Simulation summary

With HSE06 on r2SCAN geometries, we obtain for a Zn atom (bonded to 4 O; 2.80 Å from the defect) at interstitial H (charge +1; as a hydroxyl; nearest metals Zn at 2.4 Å, Zn at 2.4 Å, Zn at 2.5 Å, In at 2.7 Å and Zn at 2.8 Å) in amorphous 1:1:2 indium-gallium-zinc oxide (remark: such values missed their lab check; a learned potential made the glass; includes a lasting rearrangement of the glass; the sign means little, as η is near 1) a nuclear quadrupole coupling constant C_Q of ⁶⁷Zn of -16.3 MHz.